calcium cobalt silicide (CaCo2Si2) in I4/mmm / PBEsol / smallest principal value of the phonon-limited resistivity tensor at 300 K: 8.66 μΩ cm / maximum-to-minimum directional resistivity ratio: 1.63 / electron-phonon resistivity at 77 K in the Ziman approximation: 1.11 μΩ cm / relative temperature coefficient of the electron-phonon resistivity, d(ln ρ)/dT, at 300 K: 0.404 % per K / τ_Drude(300 K): 25.1 fs / ħω_p (PBEsol): 4.09 eV